Calculated properties

orthorhombic yttrium molybdenum oxide (YMoO₃) (space group Pnma) (temperature: 300) was studied in Boltzmann equation in the hybrid HSE06, where its mean relative phonon linewidth at room temperature (BTE, HSE06) equals 4.40 % and its wave-like tunneling fraction of κL at room temperature from the Boltzmann transport equation with HSE06 equals 23.00 %.
Within r²SCAN with independent particles and HSE06's gap, triclinic Ag₂CuAsO₄ (space group P1) is found to have a spread of the absorption onset energy E_onset between polarisations of 0.08 eV, a high-frequency dielectric constant ε∞ in the independent-particle approximation of 5.56, a photovoltaic efficiency limit for an absorber thickness of 500 nm of 16.1 % and a linear absorption coefficient at a wavelength of 589 nm of 15.75 per μm.
Within ensemble Monte Carlo (on r²SCAN's valleys corrected by HSE06), LiGaO2 (space group Pna21) is found to have an electron v_avg from x = 0 to 50 nm under an applied field of 300 kV/cm of 1.45 10⁷ cm/s and an electron drift velocity under an applied field of 300 kV/cm of 1.50 10⁷ cm/s.
Within r2SCAN, orthorhombic Zn₂InPN₄ (space group Pmn2₁) is found to have a magnetic moment of 0.00 μB per atom.
orthorhombic cadmium neptunium oxide (CdNpO₄) (space group Cmmm) was studied in r2SCAN, where its modulus of rigidity equals 41 GPa and its Young's modulus E equals 111 GPa.
TaW (space group Fd-3m) was studied in r2SCAN, where its formation energy per atom equals -0.07 eV per atom.
monoclinic rubidium chromium oxide (Rb₂CrO₃) (space group C2/c) was studied in HSE06, where its computed lowest direct bandgap equals 3.47 eV.
K2GeSe3 (space group P-1) was studied in a fit to the RPA's screening (on r²SCAN's bands), where its screening parameter μ equals 1.15 Å⁻¹.